* Li8O6Ti (P63cm, no. 185), point defect V_O^× (next to 4 Li and 1 Ti), 30-atom supercell, referenced to the pure elements: SevenNet-l3i5+D3(BJ) (machine-learned potential) formation energy E_f 6.98 eV
* AlGaIn2Sb4 (R3m, no. 160), point defect V_Sb^× (next to 1 Ga and 3 In), 32-atom supercell, referenced to the pure elements: DFT (PBE) (remark: doubtful) formation energy E_f 1.99 eV
* NASICON-type O24P6PbTi4, point defect V_Ti^× (site 2 of 2), 35-atom supercell, referenced to the pure elements: MACE-MPA-0 (machine-learned potential) formation energy E_f 16.16 eV
* chalcopyrite As2CdSn, point defect V_Cd^×, 32-atom supercell, referenced to the pure elements: DFT (PBEsol) formation energy E_f 2.00 eV
* MgHf2N3I (P4/mmm), neutral N interstitial, 28-atom cell, from the pure elements: DFT (PBEsol) formation energy E_f 1.53 eV
* CuSb3Zr2 (P-4m2, no. 115), point defect V_Zr^×, 24-atom supercell, referenced to the pure elements: SevenNet-l3i5 (machine-learned potential) formation energy E_f 2.24 eV
* ClPZr (P3m1, no. 156), point defect Zr_i^×, (0001) biaxial strain ε = +0.8%, 27-atom cell, relative to the pure elements: DFT-LDA (remark: doubtful: it includes the strain energy of another functional's geometry) formation energy E_f -0.89 eV
* Ag2AlGaS4 (I-4, no. 82), point defect Al_Ga^×, 32-atom supercell, referenced to the pure elements: r2SCAN meta-GGA formation energy E_f -1.15 eV
* 1T-S2Ti, point defect V_Ti^×, +3% biaxial (0001) strain, 27-atom supercell, S-rich conditions: PBE+D3(BJ) formation energy E_f 3.24 eV
* Al5Co2 (P63/mmc, no. 194), point defect V_Co^× (12-fold site), 28-atom host supercell, Al-rich regime: AM05 (remark: doubtful: it includes the strain energy of another functional's geometry) formation energy E_f 0.83 eV
* BN (Fmm2, no. 42), point defect V_B^×, +0.75% biaxial (010) strain, 24-atom supercell, B-rich conditions: PET-OMat-S (machine-learned potential) (remark: doubtful: it includes the strain energy of another functional's geometry) formation energy E_f 9.97 eV
* Hf2N3Zr2 (R3m, no. 160), point defect V_N^× (next to 3 Hf and 3 Zr), 28-atom supercell, referenced to the pure elements: DFT (PBE) formation energy E_f 3.14 eV
* zinc-blende GaN, point defect V_N^×, 32-atom host supercell, N-rich regime: PBE+D3(BJ) (remark: doubtful: it includes the strain energy of another functional's geometry) formation energy E_f 3.68 eV
* CaLuNa3Se4 (P-43m, no. 215), point defect Na_Ca^×, 36-atom supercell, referenced to the pure elements: DFT (PBEsol) formation energy E_f 2.05 eV
* HfSnGe2Si2N8 (P1), neutral Si vacancy (site 2 of 2), 28-atom cell, from the pure elements: r2SCAN meta-GGA formation energy E_f 9.13 eV
* AlGaIn2N4 (Pm, no. 6), point defect In_Ga^×, 32-atom supercell, referenced to the pure elements: DFT (PBE) (remark: doubtful: it includes the strain energy of another functional's geometry) formation energy E_f 1.71 eV